Computed values

Ru(10-10) + 4.4 F nm⁻² (terrace), etch step *RuO3 + *F → RuO3F(g) (the Ru is an adatom, and takes F from the terrace), 0.92 nm² cell; r2SCAN+rVV10 (remark: its electronic state is in doubt; r2SCAN+rVV10's magnetism here may be an artefact; the saddle may be that of another motion); net Bader charge on the reacting F atom at the saddle point: -0.63 e